Simulation summary

compound  symmetry  system  theory  remark  result
La2InSi2  P4/mbm  neutral La on the In site (LaIn), 30-atom host supercell, chemical potentials taken from the elemental phases  r2SCAN  -  formation energy E_f 0.24 eV
(100) SrRhPdP2 surface  I-4m2  d_slab = 8.3 Å  HSE06  doubtful: it includes the strain energy of another functional's geometry  surface formation energy 0.81 J m⁻²
V7Ge  Pm-3  Sn atom occupying a Ge lattice site (Sn_Ge), 1 in every 4 substituted  MS-PBEl  doubtful: it includes the strain energy of another functional's geometry  ΔE_sub 1.14 eV
AgSnInSe3  Cmcm  -  r2SCAN  -  lattice parameter a 3.948 Å; cell length b 14.21 Å; length of lattice vector c 10.97 Å